B6CdH12N4O10 (space group Fdd2) by r2SCAN+rVV10 => principal component of the electric field gradient at the cadmium site -10.9 ×10²¹ V/m², EFG asymmetry parameter η at the Cd site 0.68
C2CuGaTi4 (space group P-6m2) by r2SCAN meta-GGA => mean Bader atomic volume of titanium 9.7 Å^3, mean Bader atomic volume of copper 19.9 Å^3, mean Bader atomic volume of gallium 21.7 Å^3, mean Bader atomic volume of carbon 12.8 Å^3
Fe2Ni8Sn (space group C2/m) by r2SCAN meta-GGA => 5p orbital population per Sn atom (occupied states) 3.2, occupied Sn 5p band centre relative to EF -4.62 eV
N4Na5Re (space group Pmmn) by HSE06 hybrid DFT => calculated energy band gap 3.14 eV